Crystal	Space group	Case	Theory	Near-Fermi-level density of states (DOS, window half-width ≈ 0.2 eV) [states/eV per atom]	Near-EF spin polarization [%]	Highest spin magnetic moment among all atomic sites [μ_B]	Strain energy [meV per atom]	Uniaxial stress σ (positive in tension) [GPa]
MnNi4Co5	P3m1	under uniaxial strain of -3% in the [1-100] direction	GGA-PBEsol	1.244	-44.34	1.692	9.418	-9.894